First-principles data

formula & case & method & remark & result \\
\hline
low-density a-InGaZnO$_{4}$ (ρ = 5.24 g/cm³) & In atom (bonded to 4 O and 1 H; to 6 O without the defect; 1.87 Å from the defect) at interstitial H (charge -1; as H on metal; nearest metals In at 1.8 Å, In at 1.9 Å, Zn at 2.8 Å, Zn at 3.0 Å and Zn at 3.3 Å) & r2SCAN & such values missed their lab check, which had only other elements; a learned potential made the glass; usually not the lowest form at this charge; includes a lasting rearrangement of the glass & ¹¹⁵In quadrupolar coupling constant C_Q 202 MHz; η$_{Q}$ 0.53 \\
amorphous In-Ga-Zn oxide (In:Ga:Zn = 3:1:1) & In atom (bonded to 5 O at 2.07 to 2.51 Å), defect-free, quenched sample 3 & r2SCAN with semicore states & such values missed their lab check, which had only other elements; a learned potential made the glass & ¹¹⁵In quadrupolar coupling constant C_Q 248 MHz \\